Simulation summary

We ran r2SCAN+DMFT at 600 K with no U on the anions, paramagnetic, from the conductivity under 0.5 eV on dinickel nitride (P4/mmm) and found that its effective plasma frequency ωp from the DMFT optical spectral weight below 0.5 eV is 4.63 eV.
When ZrCoSn (P-62m) is calculated with r2SCAN+DMFT at 600 K with a fixed double counting, paramagnetic, from the conductivity under 0.5 eV, the effective plasma frequency ωp from the DMFT optical spectral weight below 0.5 eV is 2.25 eV.
When Ba2Ni3N2 (Aea2) is calculated with r2SCAN+DMFT at 600 K with no U on the anions, paramagnetic, from the conductivity under 0.5 eV, the effective plasma frequency ωp from the DMFT optical spectral weight below 0.5 eV is 2.49 eV.
When Th6Mn23 (Fm-3m) is calculated with r2SCAN+DMFT at 600 K with a fixed double counting, paramagnetic, from the conductivity under 0.5 eV, the effective plasma frequency ωp from the DMFT optical spectral weight below 0.5 eV is 4.09 eV.